Calculated properties

Crystal & Space group & System & Theory & Remark & Result \\
\hline
CH2CC adsorbed on Ru(10-15) & - & - & rev-vdW-DF2 & this method missed its lab check & formation energy referenced to gas-phase CH4 and H2 2.10 eV \\
excess fluorine atom in a-Ti35Al15N50 & - & in one cell, at the highest saddle of the easiest endless path, with nearby atoms Al 1.82, Ti 2.06, Ti 2.26, Ti 2.30, Ti 2.49, Ti 2.60 Å away, without zero-point energy & r2SCAN & not checked against measurements; for H in metallic glasses such barriers are mostly above the measured ones; a learned potential made the glass & permeation activation energy (per atom, referenced to gas-phase F2) -1.99 eV; energy barrier to diffusion E_diff 3.13 eV \\
amorphous indium gallium zinc oxide with an atomic ratio of In:Ga:Zn = 1:1:2 & - & Zn atom (neighbours O at 1.93, 1.98, 2.09 and 2.25 Å; nearest metal Zn at 2.87 Å; 1.9 Å from the defect) at an O vacancy (charge +1; the missing O was bonded to 1 In and 2 Zn; nearest metals Zn at 1.9 Å, In at 2.0 Å, Zn at 2.4 Å, Zn at 2.8 Å and In at 3.4 Å) & HSE06 on r²SCAN geometries & a learned potential made the glass; this form is never the stable one in HSE06 & s-orbital spin population in the atom's PAW sphere 0.015 electrons; p-electron spin moment of the atom within its PAW sphere 0.021 electrons; d spin density integrated over the atom's PAW sphere 0.013 electrons \\
aqueous-phase scission of the silicon–oxygen bond in Si(OH)F2-OSiH3 (a molecular model for SiO2) by HF & - & microsolvated by 3 extra waters, 1 mol/L etchant, associative route, not the most favorable path found & ωB97M-V/SMD//B3LYP-D4 & this method missed its lab check & activation free energy at 25 °C (largest rise from the reactants or any earlier minimum) 35.2 kJ mol⁻¹ \\
baddeleyite-type hafnium oxide & - & In_Hf defect & DD-RSH-CAM & a charge may not be stable; a further charge may be stable; this method missed its lab check & lowest stable charge state q -3 e \\
clean Si(001)-2×1 terminated by a monolayer of Ge & - & reaction Sn (second layer) + Ge (top layer) → Sn (top layer) + Ge (second layer) (direct exchange between the top two layers; the two bonded atoms swap places directly, with no adatom or vacancy to help), surface supercell of 2.36 nm² & rev-vdW-DF2//r²SCAN+rVV10 & not checked against measurements; a bare dimer is flat rather than buckled in some state & reaction energy, E(products) − E(reactants) -0.24 eV; ΔEr (product at best site found) -0.37 eV \\
single Bi adatom on monolayer MoS2 & - & - & rev-vdW-DF2 & the same calculation in r2SCAN+rVV10 missed its lab check on barriers & hopping barrier along the easiest diffusion direction 0.040 eV \\
gaseous Ga(CF3) & - & name: (trifluoromethyl)gallium & B2GP-PLYP-D3(BJ)//ωB97X-D3(BJ) & - & vertical ionization energy 9.17 eV \\
amorphous In-Zn-O with In:Zn = 1:3 & - & Zn atom (bonded to 5 O at 1.98 to 2.46 Å), pristine, quenched model 1 & r2SCAN & such values missed their lab check; a learned potential made the glass & ⁶⁷Zn C_Q 9.9 MHz; electric-field-gradient (EFG) asymmetry η 0.51 \\
freestanding Al2O3 thin film with (100) surfaces and 6 cation layers derived from the bulk θ structure (C2/m) & - & planes indexed in a 11.8 × 2.9 × 5.6 Å lattice, strained by -2% along both in-plane axes, bare surfaces & HSE06 on r²SCAN+rVV10 geometries & not checked against measurements; the k-mesh can miss a band edge & ionization energy averaged over both surfaces 8.03 eV; electron affinity averaged over both surfaces 1.59 eV; calculated band-gap energy (counting any surface states) 6.44 eV \\
Ir(111) with its terrace covered by 1.0 F per nm² & - & etch step *IrF4 + *F → IrF5(g) (the Ir is an adatom, and takes F from the terrace), cell area 1.02 nm² & r²SCAN+rVV10 & not checked against measurements; a higher saddle may lie on the way; other bonds change too & barrier height 0.74 eV; Ea,rev (from the adsorbed products) 0.47 eV \\
a-InGaZnO4 (cooling rate 270 K/ps) & - & O atom (bonded to 1 In, 1 Ga and 1 Zn at 1.83 to 2.18 Å), pristine, quenched model 7 & r²SCAN with semicore states & such values missed their lab check; a learned potential made the glass & ¹⁷O QCC (C_Q) -3.67 MHz \\
fluorinated MgO(111) (13.1 bridging F/nm²) after O → 2 F exchange at 4.4 sites per nm² & - & cell area 0.92 nm² & r²SCAN+rVV10 & a rebuilt layer, which a real surface needn't reach & vacuum potential energy step change from the unmodified surface, relative to the deep-slab potential 0.24 eV \\
diamond cubic silicon & Fd-3m & Cr_i defect, overall spin moment 5 μB when the defect charge is +1, 4 μB when it is 0 & HSE06 & one charge would lose its carrier to a band; depends on the cell's size; such barriers missed their lab check, and real ones can be far lower & height of the crossing point above the initial-state minimum in the configuration coordinate diagram, electron capture at q = +1 0.00 eV; Marcus activation energy for electron capture by the defect in charge state +1 0.00 eV \\
SiHF* -> SiF* + H* on δ-Ni2Si(100) with Ni termination, in the b < a < c setting & - & - & r²SCAN+rVV10//rev-vdW-DF2 & not checked against measurements & ΔE of reaction with adsorbates at infinite separation 0.37 eV \\
the aqueous equilibrium [TiO(H2O)5]²⁺ + C5H8O2 ⇌ [Ti(C5H7O2)(OH)(H2O)3]²⁺ + 2 H2O & - & ligand, in any protonation state: acetylacetonate & ωB97M-V/C-PCM//B3LYP-D4 with no outer waters & not checked against measurements, and ωB97M-V/SMD's mean absolute error on binding constants is 8.1 log units & log10(Keq) at T = 25 °C 3.3 \\
gas-phase reaction Si(CH3)3(N(CH3)2) + Si(O)(OSiH3)3 → Si(CH2)(CH3)2(N(CH3)2) + Si(OH)(OSiH3)3 & - & second reactant: a molecular model of a non-bridging oxygen, which is an Si-O radical; surface modeled: silica & ωB97X-D3(BJ) & - & O-H bond length in the second product (bond formed by the reaction) 0.96 Å; MBO of the newly formed O–H bond in product 2 0.93; partial atomic charge (Hirshfeld) of the reaction-center O in product 2 -0.31 e \\
amorphous indium gallium zinc oxide with an atomic ratio of In:Ga:Zn = 3:1:2 & - & O atom (bonded to 1 In and 3 Zn at 2.01 to 2.11 Å), pristine, quenched model 6 & r2SCAN & such values missed their lab check; a learned potential made the glass & ¹⁷O QCC (C_Q) -2.00 MHz; electric-field-gradient (EFG) asymmetry η 0.66 \\
N_O defect in a-In-Ga-Zn-O with a cation ratio of In:Ga:Zn = 4:1:1 & - & 3-fold O site, pre-defect bonds to In of 2.07/2.10/2.23 Å & HISS & a learned potential made the glass; not checked against measurements, and a related check on crystals missed; one site in one model & (+/-) transition level below the conduction band 0.35 eV; (+/-) transition level above the valence band 2.75 eV \\
a shorted capacitor of wurtzite GaN (0001) between Ta-ended TaN(111) electrodes & - & 8 cation planes thick, rock-salt TaN strained to fit the film, single domain & PBEsol in Quantum ESPRESSO on r²SCAN+rVV10 geometries & the same calculation in HSE06 missed its lab check; an interface reacted; a band edge is near the Fermi level in r2SCAN+rVV10, so carriers may spill into the film; in GaN, electron barriers came out too high and hole barriers too low & electron barrier Φe at the interface with negative bound polarization charge 0.35 eV; Schottky barrier for electrons ΦBn (P toward the contact) -0.12 eV; Schottky barrier for holes ΦBp (P away from the contact) 1.60 eV; p-type SBH (polarization into the interface) 2.07 eV \\
polar orthorhombic (Pca21) HfO2 with Sc on 6.25% of the cation sites and W on 3.12% of the cation sites & - & stress-free, one quasi-random Hf29Sc2WO64 cell & LDA & not checked against measurements & bulk modulus (Voigt–Reuss–Hill average) 231 GPa; isotropic aggregate shear modulus, (GV + GR)/2 117 GPa \\
clean (100)-oriented TiN surface & - & reaction Mo(PhEt)2 → Mo(PhEt)* + PhEt* (Mo(PhEt)2 = bis(ethylbenzene)molybdenum) at a full inhibitor layer of ethanol (bound by EtOH → C2H5O* + ½ H2; 6.7 per nm²), less one molecule per cell,, 10 Pa gas pressure, 1.78 nm² cell & transition-state theory on r²SCAN+rVV10 & not checked against measurements; a by-product's leaving isn't counted; from a constrained structure, not a true saddle; with estimated vibrations & log10 of the net rate per site in s⁻¹ at 150 °C, for this reaction in the absence of competing ones -28.3; log10 of the net rate per site in s⁻¹ at 250 °C, for this reaction in the absence of competing ones -23.3; log10 of the net rate per site in s⁻¹ at 350 °C, for this reaction in the absence of competing ones -19.8 \\
ZrO2:La (Pca2₁, La on 6.25% of cation sites, 1.56% of O sites vacant for charge balance), dopants filling adjacent (010) cation planes in turn & - & zero stress, Zr30La2O63 supercell, lowest-energy unconstrained polarization switching path found for 32 formula units & HSE06 on r²SCAN+rVV10 geometries & - & calculated band-gap energy (at the transition state) 5.24 eV \\
polar orthorhombic (Pca21) HfO2 with Sn on 3.12% of the cation sites and uncompensated vacancies on 1.56% of the O sites & - & stress-free, one quasi-random Hf31SnO63 cell, single domain, axis 1 the long one and 3 along the polarization as counted from fluorite & r²SCAN+rVV10 & not checked against measurements & elastic stiffness constant C11 388 GPa; elastic stiffness constant C22 392 GPa; elastic stiffness constant C33 390 GPa; elastic stiffness constant C23 126 GPa; elastic stiffness constant C13 109 GPa; elastic stiffness constant C12 143 GPa \\
unimolecular decomposition BOCl2⁻ → Cl⁻ + BOCl in vacuum & - & - & ωB97M-V//ωB97X-D3(BJ) & not checked against measurements & ΔE of dissociation at 0 K 1.63 eV \\
Al(111) (clean surface) & - & C atom (bonded to 2 H, O and C) of intact adsorbed EtOH, coverage 0.91 × 10¹⁴ cm⁻² & PBEsol ΔSCF on r²SCAN+rVV10 geometries & its lab check passed, but had no case like this; the hole is probably overscreened in this small cell & BE(C 1s) relative to the Fermi edge with single-line experimental calibration 287.25 eV \\
gaseous MoO2I & - & name: iododioxomolybdenum & ωB97M-V//ωB97X-D3(BJ) & not checked against measurements & vertical ionization energy 9.36 eV; adiabatic ionization energy 9.12 eV; adiabatic electron affinity EA_ad 2.81 eV \\
the gas-phase dissociative electron attachment e⁻ + InH(NEt2) → InH⁻ + NEt2 & - & - & B2GP-PLYP-D3(BJ)//ωB97X-D3(BJ) & not checked against measurements & thermochemical threshold at 0 K 0.88 eV \\
beta-Si3N4 & P63/m & Au on Si's site, charge -2, spin 1/2, about C1 symmetry, nucleus: Si with 4 N at 1.65 to 1.75 Å, 3.17 Å from the atom with the most spin & HSE06 & the isotropic part lacks core polarization & ²⁹Si Fermi contact term 3.94 MHz; ²⁹Si dipolar hyperfine coupling T (A∥ = a_iso + 2T) -0.63 MHz \\
4H-silicon carbide & - & Ti_i defect, 4H polytype, charge +1, spin 3/2, about C3v symmetry, nucleus: Si with 4 C at 1.86 to 1.97 Å and 1 Ti at 2.47 Å, 2.47 Å from the atom with the most spin, mean of 3 alike & HSE06 & - & spin density integrated over the atom's Voronoi cell 0.071 electrons; s-orbital spin population in the atom's PAW sphere -0.003 electrons; d-projected spin magnetization within the atom's PAW sphere 0.021 electrons \\
LaMg3 & Fm-3m & r2SCAN structure & LAK + Boltzmann transport with a constant relaxation time & the same calculation in r2SCAN missed its lab check on Hall coefficients for a constant mean free path & initial slope dρ_H/dB of the ordinary Hall resistivity at 295 K (negative if electron-like) -2.93 ×10⁻¹⁰ m³/C \\
bare W(110) versus amorphous Si3N4 with 4.3 NH2 and 4.3 NH per nm² & - & initial uptake of tetrakis(dimethylamido)hafnium after the inhibitor acetic acid (100 Pa; a full layer wherever it stays), precursor at 10 Pa & transition-state theory on r²SCAN+rVV10 (no better than guessing on published processes) & this method missed its lab check on sticking probabilities; first steps on ideal surfaces, not a film's selectivity; one patch of a glass that a learned potential made; the slab has a lower form; this approach missed its lab check on selectivity; uptake on Si3N4 may be too low; uptake on W(110) is rough & log10 uptake rate on W(110) minus log10 uptake rate on Si3N4 at 150 °C -16.3; log10 uptake rate on W(110) minus log10 uptake rate on Si3N4 at 250 °C -13.3; log10 uptake rate on W(110) minus log10 uptake rate on Si3N4 at 350 °C -11.3 \\